At the r2SCAN molecular dynamics level, one impact of a neutral 25 eV Ar atom on bare silicon (100) with p(2×2) dimer buckling (incident at 75° from the normal, on a line that passes 0.90 Å from Si at the top and 1.96 Å from Si 0.7 Å below the top, slab at 0 K, depths below the host's highest atom, negative above it) (remark: one trajectory, not a mean) shows a lattice kinetic energy of the slab at time 152.1 fs of 1.41 eV and a lattice kinetic energy of the slab at time 194.3 fs of 2.03 eV.